{"formula": "(110) tetragonal Fe2CoPd surface", "sg": "P4/mmm, No. 123", "case": "film thickness 7.8 Å", "xc": "LDA", "calculated band gap [eV]": 0.00}
{"formula": "rhombohedral ordered AlSe0.5S0.5", "sg": "R3m, No. 160", "xc": "PBE0@PBE", "calculated band gap [eV]": 2.63}